{"compound": "dissociation of adsorbed Si2H6 into adsorbed SiH3SiH2 and H on O-precovered Ru(0001) (5.9 O atoms per nm²)", "system": "1.02 nm² cell", "method": "RPBE//rev-vdW-DF2", "remark": "an adsorbate has partly split; it may split as it lands", "E_TS − E_IS, with the adsorbed reactant as initial state [eV]": 0.05}